We ran r2SCAN with HSE06 band edges on Cr3Si on Si(001), with segregated Mg (remark: this method failed its lab check) and found that its electron barrier is 0.52 eV and its hole barrier is 0.60 eV.
We ran r2SCAN+rVV10 with HSE06 band edges on the Cu(111)/ZnF2(110) (rutile type) interface and found that its electron barrier is 1.38 eV.
When the GaP(100)–LaS interface is calculated with r2SCAN with HSE06 band edges (remark: this method failed its lab check), the electron barrier is 0.92 eV and the hole barrier is 1.31 eV.
We ran r2SCAN+rVV10 with HSE06 band edges on the Ir(001)/HfSiO4(100) (zircon type) interface and found that its electron barrier is 3.13 eV.
We ran r2SCAN with HSE06 band edges on the 6H-SiC(0001)–HfAl3 interface (remark: this method failed its lab check) and found that its electron barrier is 0.78 eV and its hole barrier is 2.13 eV.
When the 6H-SiC(0001)–TiCo3 interface is calculated with r2SCAN with HSE06 band edges (remark: this method failed its lab check), the electron barrier is 1.44 eV and the hole barrier is 1.47 eV.
When a film of Cd(0001) on Mg2GeO4(111) is calculated with r2SCAN+rVV10 with HSE06 band edges (remark: this method failed a lab check: a barrier's change between two metals on one substrate), the electron barrier is 0.41 eV and the hole barrier is 4.84 eV.
We ran r2SCAN with HSE06 band edges on the diamond(111)–Mo3Ge interface (remark: this method failed its lab check) and found that its electron barrier is 3.95 eV and its hole barrier is 1.35 eV.
When a film of Ag(100) on MgGeP2(001) is calculated with r2SCAN+rVV10 with HSE06 band edges (remark: this method failed a lab check: a barrier's change between two metals on one substrate), the electron barrier is 1.34 eV and the hole barrier is 0.74 eV.
When a film of HfH2(101) on SrSe(100) is calculated with r2SCAN+rVV10 with HSE06 band edges (remark: this method failed a lab check: a barrier's change between two metals on one substrate), the electron barrier is 0.67 eV and the hole barrier is 2.26 eV.
When the diamond(100)–YZn3 interface is calculated with r2SCAN with HSE06 band edges (remark: this method failed its lab check), the electron barrier is 4.46 eV and the hole barrier is 0.84 eV.
We ran r2SCAN+rVV10 with HSE06 band edges on a film of TaO2(100) on MgNb2O6(100) (remark: this method failed a lab check: a barrier's change between two metals on one substrate) and found that its electron barrier is 0.67 eV and its hole barrier is 4.51 eV.
We ran r2SCAN+rVV10 with HSE06 band edges on a film of TbZn(100) on SiO2(001) (P4_12_12) (remark: this method failed a lab check: a barrier's change between two metals on one substrate; 4f levels left out) and found that its electron barrier is 2.47 eV and its hole barrier is 5.08 eV.
We ran r2SCAN+rVV10 with HSE06 band edges on the CuPd(110)/SrO(001) (rock salt type) interface and found that its electron barrier is 2.40 eV.
When the Si(100)–WSi2 interface, with segregated S is calculated with r2SCAN with HSE06 band edges (remark: this method failed its lab check), the electron barrier is 0.53 eV and the hole barrier is 0.59 eV.
When the BeTe(001)–Ag interface is calculated with r2SCAN with HSE06 band edges (remark: this method failed a lab check: a barrier's change between two contacts on one III–V crystal; this method failed a lab check: a barrier's change between two nitrides or other such compounds on Si or Ge), the electron barrier is 1.95 eV and the hole barrier is 0.46 eV.
We ran r2SCAN with HSE06 band edges on the Si(100)–VSi2 interface, with segregated Pt (remark: this method failed its lab check) and found that its electron barrier is 0.70 eV and its hole barrier is 0.42 eV.
When the Si(111)–Ir2Si interface, with segregated P is calculated with r2SCAN with HSE06 band edges (remark: this method failed its lab check), the electron barrier is 0.71 eV and the hole barrier is 0.41 eV.
We ran r2SCAN+rVV10 with HSE06 band edges on a film of Tc(0001) on SmSI(0001) (remark: this method failed a lab check: a barrier's change between two metals on one substrate; 4f levels left out) and found that its electron barrier is 0.44 eV and its hole barrier is 2.74 eV.
We ran r2SCAN with HSE06 band edges on TiRh3 on AlGaSb2(110) (remark: this method failed its lab check) and found that its electron barrier is 0.49 eV and its hole barrier is 0.36 eV.
When the diamond(100)–YIn3 interface is calculated with r2SCAN with HSE06 band edges (remark: this method failed its lab check), the electron barrier is 4.17 eV and the hole barrier is 1.12 eV.
When the 4H-SiC–amorphous Ga0.9Sc0.1O1.5 interface is calculated with r2SCAN with hybrid band edges (remark: a learned potential made the glass; this method failed a lab check: barrier for electrons), the electron barrier is -0.804 eV.
When the Si(111)–Rh2Si interface, with segregated Al is calculated with r2SCAN with HSE06 band edges (remark: this method failed its lab check), the electron barrier is 0.63 eV and the hole barrier is 0.49 eV.
We ran r2SCAN+rVV10 with HSE06 band edges on a film of TiSi2(010) (Cmcm) on TeO2(100) (remark: this method failed a lab check: a barrier's change between two metals on one substrate) and found that its electron barrier is 1.46 eV and its hole barrier is 2.67 eV.
When I4/mmm Pt2Si(112) on P42/nmc Zn3P2(100) is calculated with r2SCAN+rVV10 with HSE06 band edges (remark: this method failed a lab check: a barrier's change between two metals on one substrate), the electron barrier is 0.40 eV and the hole barrier is 0.77 eV.
We ran r2SCAN with HSE06 band edges on the β-Ga2O3(010)–RuAl interface (remark: this method failed its lab check) and found that its electron barrier is 0.14 eV and its hole barrier is 4.05 eV.
We ran r2SCAN with HSE06 band edges on NbIr on α-Ga2O3(11-20) (remark: this method failed its lab check) and found that its electron barrier is 0.92 eV and its hole barrier is 3.70 eV.
We ran r2SCAN+rVV10 with HSE06 band edges on P63/mmc Tc(10-11) on Pm-3m Sr3BiN(100) (remark: this method failed a lab check: a barrier's change between two metals on one substrate) and found that its electron barrier is 0.30 eV.
When a film of Mo(110) on Si3Ge(112) [diamond structure (110)] is calculated with r2SCAN+rVV10 with HSE06 band edges (remark: this method failed a lab check: a barrier's change between two metals on one substrate), the electron barrier is 0.32 eV and the hole barrier is 0.50 eV.
We ran r2SCAN+rVV10 with HSE06 band edges on a film of ScSi(010) on Cu3AsS4(010) (remark: this method failed a lab check: a barrier's change between two metals on one substrate) and found that its electron barrier is 0.50 eV and its hole barrier is 0.47 eV.
When a film of Ru(10-11) on TaON(100) is calculated with r2SCAN+rVV10 with HSE06 band edges (remark: this method failed a lab check: a barrier's change between two metals on one substrate), the electron barrier is 0.69 eV and the hole barrier is 2.39 eV.
When a film of TiGe2(111) on Cu2MgSiS4(010) is calculated with r2SCAN+rVV10 with HSE06 band edges (remark: this method failed a lab check: a barrier's change between two metals on one substrate), the electron barrier is 1.91 eV and the hole barrier is 1.19 eV.